crystal  symmetry  system  functional  remark  result  experiment
W₂Ru₅Pt  Amm2  -  PET-OMat-S (machine-learned potential)  -  compression modulus 284 GPa  -
rock salt yttrium monocarbide  -  -  hybrid DFT (HSE06)  -  mean density of states in a window of roughly ±0.2 eV centred on EF 0.672 states/eV per atom; mean Fermi speed 6.578 10⁵ m/s; energy per atom referenced to the Cmcm structure 116.1 meV/atom  -
In5GaAs3Sb3  Pmm2  +0.75% biaxial strain in the (100) plane  DFT (r2SCAN)  -  largest As–ligand distance in the first coordination shell 2.688 Å; out-of-plane strain normal to (100) -0.488 %  -
MgZn₅S₄Se₂  P3m1  at 4 GPa  DFT (r2SCAN)  -  mean atomic volume 20.0 Å^3/atom  -
C₄Br₂F₆Te  C2/c  at 3 GPa  r2SCAN+rVV10  -  electron band mass 2.68 m₀  -
MgLa2Zn3Al4  P-4m2  -  PET-OMAD-S (machine-learned potential)  -  lowest ω_opt(Γ) (< 0 if imaginary) 69.97 1/cm  -
CaNiOS  Cmc21  -  MACE-MPA-0 (machine-learned potential)  -  mean atomic volume 17.3 Å^3/atom  -
LiHf₂Cl₆  P3̄1m  at 1.5 GPa  DFT (r2SCAN)  -  mean atomic volume 20.8 Å^3/atom  -
CdZn₅SSe₅  P3m1  -  hybrid DFT (HSE06)  -  ΔHf -0.85 eV per atom  -
VNbO₅  P4/nmm  +1.5% [100] uniaxial strain  r2SCAN+rVV10  -  harmonic average of the effective mass of holes over crystal directions 2.153 m₀  -
Rb2SI4  I4/mmm  -  HSEsol  -  calculated min. direct gap 2.588 eV; harmonic average of the effective mass of holes over crystal directions 0.729 m₀  -
CoPt₂PdSi₄  Pm  -  SevenNet-l3i5 (machine-learned potential)  without LO-TO splitting  highest-frequency Γ mode without LO–TO splitting 394 1/cm  -
TaSn₂S₆  R3̄  -  HSE06+D3(BJ)  -  mean atomic volume 21.3 Å^3/atom  -
Y₅Ga₄  C2/m  with the lattice vectors of La₅Ga₄  DFT (r2SCAN)  -  mean nearest-neighbour distance 2.991 Å; mean radius of the first coordination shell around the yttrium site 3.463 Å  -
TiTa₃Si₂C₆  P3m1  -  MACE-MPA-0 (machine-learned potential)  -  Hill-averaged shear modulus GH 53.28 GPa; aggregate Young's modulus Y (VRH) 144.0 GPa; elastic modulus C11 265.3 GPa; elastic modulus C12 123.3 GPa; elastic modulus C13 119.3 GPa; elastic modulus C33 212.0 GPa  -
Fe₁₀AlGa₅  Immm  -  DFT (PBEsol)  -  mean atomic volume 12.0 Å^3/atom  -
Nb₈Cr  I4/mmm  -  DFT (PBEsol)  -  mean density of states in a window of roughly ±0.2 eV centred on EF 1.325 states/eV per atom  -
UPt₂Al₃  P6/mmm  -  MACE-MPA-0 (machine-learned potential)  not the ground state  lowest ω_opt(Γ) (< 0 if imaginary) 55.19 1/cm  -
Sr₂Ag₂PtO₂Se₂  I4/mmm  -  hybrid DFT (HSE06)  doubtful  calculated min. direct gap 0.563 eV  -
Mg₃Al₂P₄  C2/c  at 1.5 GPa  hybrid DFT (HSE06)  -  calculated min. direct gap 2.147 eV; median optical transition energy 5.388 eV  -
CdZnTe2  P-4m2  +2% uniaxial strain along [110]  DFT (PBEsol)  -  mean atomic volume 31.1 Å^3/atom  -
InAl₂As₃  Cm  Imm2 ordering  DFT (r2SCAN)  -  strong optical absorption onset E_onset at 10 μm⁻¹ 2.659 eV; reflectance (589 nm) 31.88 %; index of refraction at 589 nm 3.585; optical extinction coefficient at a wavelength of 589 nm 0.168; index of refraction at 193 nm 1.375; optical extinction coefficient at a wavelength of 193 nm 2.622  -
FrNa₂LiCu₂P₂  C2/m  at 3 GPa  DFT (PBEsol)  -  mean atomic volume 20.4 Å^3/atom  -
ZrTiCo₂  Fm3̄m  (111)-plane biaxial strain: -2.4%  DFT (PBEsol)  -  mean density of states in a window of roughly ±0.2 eV centred on EF 1.207 states/eV per atom; mean Fermi speed 2.976 10⁵ m/s; maximum local spin moment 0.009 μB; energy relative to the unstrained structure 5.954 meV/atom; mean in-plane stress (negative in compression) -1.996 GPa  -
KMn₄As₃  P4/mmm  -  optPBE-vdW  doubtful: it relaxed to a cell whose proportions differ from the given one's by over 8%  ΔHf -0.21 eV per atom  -
La₃RhS₂  I4/mmm  -  PET-OMat-S (machine-learned potential)  -  mean atomic volume 25.9 Å^3/atom  -
Lu₂TiNbO₇  Cmcm  -  DFT (r2SCAN)  doubtful  electron band mass 7.57 m₀  -
cubic nitrogen(IV) oxide  Im3̄  -  HSE06+D3(BJ)  -  calculated min. direct gap 4.373 eV; median optical transition energy 7.223 eV  -
TlCuO₂  P6₃/mmc  (0001)-plane biaxial strain: -1.5%  SevenNet-l3i5 (machine-learned potential)  -  mean atomic volume 15.6 Å^3/atom  -
VAg₈  I4/mmm  -  TASK  -  reflectance (589 nm) 76.38 %; index of refraction at 589 nm 1.597; optical extinction coefficient at a wavelength of 589 nm 4.506; index of refraction at 193 nm 1.026; optical extinction coefficient at a wavelength of 193 nm 1.519  -
Rh₂Al₃In₃  Pmc2₁  at 4 GPa  DFT (r2SCAN)  -  mean atomic volume 17.7 Å^3/atom  -
zinc aluminate (ZnAl₂O₄)  Cmcm  -  DFT (PBEsol)  -  ΔHf -2.57 eV per atom  ZnAl2O4 (gahnite, Fd-3m): formation enthalpy = -493.6 kcal/mol (298 K)